Calculated properties

We ran LDA on r²SCAN+rVV10 geometries on the 180° DW on (010) in o-ZrO₂ (Pca21) (with the tetragonal pattern reversed and the polar layers in register, which is locally Pbca, at +1% biaxial strain across the polar axis) (remark: not checked against measurements) and found that its EDW is -13.4 mJ/m² and its Em of the whole wall for one step, with O retained in its cation tetrahedron is 505.5 mJ/m².
When the 180° DW on (100) in o-HfO₂ (Pca21) (with the tetragonal pattern reversed and the polar layers in register, strained across the polar axis by 0% along a and +3% along b) is calculated with DFT-PBEsol (remark: not checked against measurements), the EDW is 301.7 mJ/m², the barrier for the whole domain wall to move one step, with oxygen crossing the cation plane is 28.0 mJ/m² and the change in P across the wall, with O moving through the cation plane is 136.6 μC/cm2.
We ran DFT-PBEsol on the 180° DW on (100) in o-Hf₀.₅Zr₀.₅O₂ (Pca21) (with the tetragonal pattern reversed and the polar layers in register, cations ordered in planes that alternate along c, at -2% biaxial strain across the polar axis) (remark: not checked against measurements; the cell's two walls differ) and found that its EDW is 177.1 mJ/m² and its barrier for the whole domain wall to move one step, with oxygen crossing the cation plane is 51.7 mJ/m².